Calculated properties

Formula & Case & Functional & Result \\
\hline
Pb_Cu at the fcc Cu Σ9 (221)[1-10] symmetric tilt grain boundary & one lead atom for every 0.39 nm² of grain boundary, elongated normal to it at 0 K with transverse dimensions constrained, 80-site bicrystal of least width 5.1 Å, boundaries separated by 12 Å, strain based on the clean bicrystal's length, positive values tensile & r2SCAN & normal traction at 0% strain -5.1 GPa; normal traction at 3% strain 1.1 GPa \\
hcp Ru, (20-21)[1-210] symmetric tilt GB & uniaxial strain along the GB normal at 0 K with no lateral strain, 44-site bicrystal supercell, shortest dimension 2.7 Å, 13 Å between GBs, E_cut = 450 eV, zero strain at the clean bicrystal length, positive in tension & RPBE & normal traction at 13.5% strain 32.0 GPa \\